Computed values

[AM05] Ga₅InP₄As₂ (#8), neutral vacancy on the Ga sublattice (site 3 of 5), 36-atom supercell, elemental reference states (remark: doubtful: it includes the strain energy of another functional's geometry): formation energy = 3.63 eV
[GAM] Zn5S3Te2 (Cm), neutral Te-on-S antisite (site 1 of 3), 30-atom cell, from the pure elements (remark: doubtful: it includes the strain energy of another functional's geometry): formation energy = 1.10 eV